Computed values

## amorphous phase of In-Ga-Zn-O with 1:3:6 cation stoichiometry, O atom (bonded to 1 In, 1 Ga and 1 Zn; 2.08 Å from the defect) at an O vacancy (charge +2; the missing O was bonded to 1 In, 1 Ga and 1 Zn; nearest metals Ga at 2.3 Å, Zn at 2.4 Å, In at 2.5 Å, Ga at 2.7 Å and Zn at 3.2 Å)
HSE06 on r2SCAN geometries results
remark: such values missed their lab check; a learned potential made the glass
¹⁷O quadrupole coupling constant (C_Q): 5.37 MHz

## amorphous In-Zn oxide (In:Zn = 1:3), In atom (bonded to 6 O at 2.13 to 2.32 Å), defect-free, quenched sample 3
HSE06 on r2SCAN geometries results
remark: such values missed their lab check, which had only other elements; a learned potential made the glass
¹¹⁵In C_Q: -173 MHz

## low-density amorphous InGaZnO4 (5.24 g/cm³), Ga atom (bonded to 5 O; 3.97 Å from the defect) at an O vacancy holding one H (charge +1; as H on metal; the missing O was bonded to 2 In and 1 Ga; nearest metals In at 2.0 Å, Ga at 2.0 Å, In at 2.1 Å, Ga at 3.0 Å and In at 3.5 Å)
LAK on r2SCAN geometries results
remark: such values missed their lab check; a learned potential made the glass
NQCC C_Q for Ga-71: -8.8 MHz

## alpha-quartz SiO2 (space group P3221), N on O's site next to interstitial Cu, charge -1, spin 1/2, about C1 symmetry, nucleus: Si with 4 O at 1.65 to 1.74 Å and 1 Cu at 2.31 Å, 2.31 Å from the atom with the most spin
HSE06 results
remark: this charge is never the stable one; the isotropic part lacks core polarization
smallest-magnitude principal value of the ²⁹Si hyperfine tensor: -360 MHz
²⁹Si principal hyperfine coupling constant (intermediate in magnitude): -366 MHz
largest-magnitude principal value of the ²⁹Si hyperfine tensor: -438 MHz

## CH2 adsorbed on Ir(111) with a precoverage of 7.8 CH nm⁻², 1.03 nm² cell
r2SCAN+rVV10//rev-vdW-DF2 results
remark: the same calculation in rev-vdW-DF2 missed its lab check on clean surfaces; an adsorbed state may be short-lived
adsorption energy difference from the bare surface (positive if weaker): 0.32 eV

## Ti in place of one Si atom in the top plane of the Ru/Si-terminated CsCl-type RuSi(110) surface
rev-vdW-DF2 results
remark: this method missed its lab check on pure metals
Ti_Si defect formation energy with chemical potentials from solid Ti and solid Si: -0.43 eV
energy of the impurity at this site relative to the same kind of site 4.2 Å deep (negative means more stable here): 0.56 eV

## Si(100) 2×1 with both atoms of every dimer bearing one F, etch step (*Si)2(*SiF)GeF + F2(g) → (*Si)2GeF2 + *SiF2 (F2 breaking the Ge-Si dimer bond; Ge in place of the reacting Si atom), 1.18 nm² cell
RPBE//r2SCAN+rVV10 results
remark: not checked against measurements
reaction energy ΔEr from the isolated reactants to the product: -6.45 eV

## isolated system of one neutral chlorine atom and one neutral hafnium atom, lowest electronic state found
scalar-relativistic r2SCAN results
HOMO level at 0.7 Å separation: -3.57 eV
HOMO level at 0.8 Å separation: -3.81 eV
HOMO level at 0.9 Å separation: -3.75 eV
HOMO level at 1 Å separation: -3.95 eV
HOMO level at 1.1 Å separation: -4.01 eV
HOMO level at 1.2 Å separation: -3.91 eV